Calculated properties

We ran Meep, on r2SCAN+rVV10 on NaCu4Sb2 in No. 166 and found that its wire-grid polarizer extinction ratio at 248 nm is 24.4 dB and its pass-axis transmittance of the wire grid at 248 nm is 45 %.